## CuAgSr₆ in P-31c, trigonal, Ag-site Cd (Cd_Ag), on 1 of 4 sublattice sites
SOGGA results
DOS within ~0.4 eV of E_F: 0.983 states/eV per atom

## WC-type HfS, S-site Se (Se_S), on 1 of 18 sublattice sites
DFT-HSE06 results
DOS within ~0.4 eV of E_F: 0.064 states/eV per atom

## ScPtSn in P-62m
TM results
DOS within ~0.4 eV of E_F: 0.347 states/eV per atom

## Pt₂Pd₄HfSc in P-4m2, tetragonal
DFT-r2SCAN results
DOS within ~0.4 eV of E_F: 0.473 states/eV per atom
energy relative to the composition-weighted average of ScHfPt₆ and ScHfPd₆ in their P4/mmm forms: -11.33 meV atom⁻¹

## NiB in C2/c, monoclinic
r2SCAN+rVV10 results
DOS within ~0.4 eV of E_F: 0.451 states/eV per atom

## BaGe₆ in P2₁/m, monoclinic, neutral Ge vacancy (V_Ge) (site 2 of 3), 28-atom host supercell
DFT-r2SCAN results
DOS within ~0.4 eV of E_F: 0.243 states/eV per atom

## Al₂NiRh in P4/mmm, tetragonal
DFT (LDA) results
remark: doubtful: the average over energy may be far from the value at the Fermi level itself, and can even change the other way
DOS within ~0.4 eV of E_F: 0.485 states/eV per atom

## Ti₂NaO₄ in Fd-3m, cubic
BEEF-vdW results
DOS within ~0.4 eV of E_F: 0.366 states/eV per atom

## CuRh₅Sc₂B₂ in P4/mbm, tetragonal, B-site Ga (Ga_B), on 1 of 8 sublattice sites
MS-B86bl results
DOS within ~0.4 eV of E_F: 0.496 states/eV per atom

## AlHf₂Si₂ in Immm, orthorhombic, neutral Al vacancy (V_Al), 30-atom host supercell
DFT-PBEsol results
DOS within ~0.4 eV of E_F: 0.349 states/eV per atom

## LaRh2CoB in P2/m
optB88-vdW results
DOS within ~0.4 eV of E_F: 0.621 states/eV per atom
spin polarization near E_F: -46.98 %
maximum atom-resolved spin moment: 0.665 μ_B

## Ni₂FeGeO₆ in R3, rhombohedral, neutral Ge interstitial (Geᵢ), 40-atom host supercell
MS1 results
DOS within ~0.4 eV of E_F: 0.109 states/eV per atom
spin polarization near E_F: -47.81 %
M_tot per cell: 36 μ_B
maximum atom-resolved spin moment: 4.127 μ_B

## Zn₂Cu₂Mg₃P₄ in P-3m1, trigonal, Zn-site Au (Au_Zn), on 1 of 8 sublattice sites
r2SCAN+SOC results
DOS within ~0.4 eV of E_F: 0.081 states/eV per atom

## TcLiF₆ in Fm-3m, cubic, neutral interstitial H (Hᵢ), 32-atom host supercell
DFT-r2SCAN results
DOS within ~0.4 eV of E_F: 0.977 states/eV per atom

## CuPd₃O₆ in R3, rhombohedral
DFT-HSE06 results
DOS within ~0.4 eV of E_F: 0.329 states/eV per atom

## HgNaRbF₆ in P312, trigonal, neutral Rb interstitial (Rbᵢ), 27-atom host supercell
DFT-HSE06 results
remark: doubtful: the average over energy may be far from the value at the Fermi level itself, and can even change the other way
DOS within ~0.4 eV of E_F: 0.465 states/eV per atom

## Ni3Sn-type InTi₃, In-site Pd (Pd_In), on 1 of 6 sublattice sites
DFT-r2SCAN results
DOS within ~0.4 eV of E_F: 1.225 states/eV per atom

## Ti₂GeN in P6₃/mmc, hexagonal
DFT-r2SCAN results
DOS within ~0.4 eV of E_F: 0.524 states/eV per atom

## Rh₂Ir₃ in I4/mmm, tetragonal, neutral Rh vacancy (V_Rh), 25-atom host supercell
DFT-HSE06 results
DOS within ~0.4 eV of E_F: 0.812 states/eV per atom

## omega-phase Ti
LAK results
DOS within ~0.4 eV of E_F: 0.929 states/eV per atom

## AlInLa in P-6m2, hexagonal, neutral Al antisite on the La site (Al_La), 36-atom host supercell
DFT-PBEsol results
DOS within ~0.4 eV of E_F: 0.510 states/eV per atom

## CuAg₂ in P-3m1, trigonal, Ag-site Pb (Pb_Ag) (site 2 of 3), on 1 of 24 sublattice sites
DFT-PBEsol results
DOS within ~0.4 eV of E_F: 0.288 states/eV per atom

## WMo3Cu2Al10 in Cmmm, neutral Cu-on-Mo antisite (next to 12 Al), 32-atom cell
DFT-r2SCAN results
DOS within ~0.4 eV of E_F: 0.204 states/eV per atom

## Pt₂Si₃ in P6₃/mmc, hexagonal, Si-site Au (Au_Si) (4-fold site), on 1 of 18 sublattice sites
DFT-r2SCAN results
DOS within ~0.4 eV of E_F: 0.254 states/eV per atom

## Bi₂InPd₇Te₂ in I4/mmm, tetragonal, neutral In antisite on the Te site (In_Te), 24-atom host supercell
AM05 results
DOS within ~0.4 eV of E_F: 0.401 states/eV per atom

## Sn₂ZrSc₃N₂ in P3m1, trigonal, Zr-site Mo (Mo_Zr), on 1 of 4 sublattice sites
DFT-r2SCAN results
DOS within ~0.4 eV of E_F: 0.382 states/eV per atom

## Bi₄SnCa₂ in I4/mmm, tetragonal, neutral Bi vacancy (V_Bi), 28-atom host supercell
DFT-HSE06 results
DOS within ~0.4 eV of E_F: 0.408 states/eV per atom

## NiYO₃ in Pnma, orthorhombic, Y-site Pd (Pd_Y), on 1 of 8 sublattice sites
DFT-PBEsol results
DOS within ~0.4 eV of E_F: 0.355 states/eV per atom
spin polarization near E_F: -4.27 %
M_tot per cell: 5.015 μ_B
maximum atom-resolved spin moment: 0.958 μ_B

## CuCo₇Nb₃Ti in R3m, rhombohedral
DFT-r2SCAN results
DOS within ~0.4 eV of E_F: 1.286 states/eV per atom

## B11 TiAu in P4/nmm
DFT (LDA) results
DOS within ~0.4 eV of E_F: 0.581 states/eV per atom

## Bi₂La₃S in P-3m1, trigonal, S-site Se (Se_S), on 1 of 4 sublattice sites
SOGGA results
DOS within ~0.4 eV of E_F: 0.388 states/eV per atom

## Al₂Cu₄HfSr in P-6m2, hexagonal, Cu-site Au (Au_Cu) (7-fold site), on 1 of 16 sublattice sites
DFT-r2SCAN results
DOS within ~0.4 eV of E_F: 0.436 states/eV per atom